crystal	case	theory	remark	nearest-neighbor Cl-W distance (shortest) [Å]	min. Cl-Cl interatomic distance, d_min [Å]	Bader charge on the chlorine solute [e]	grain boundary expansion relative to the clean boundary, measured along the boundary normal [Å]
Cl at the Σ3 (112)[1-10] twin (coherent, symmetric tilt) in bcc W	dopant on W site, 8.13 dopant atoms/nm²	r2SCAN	the solute changed the boundary's structure	2.47	2.74	-0.75	0.01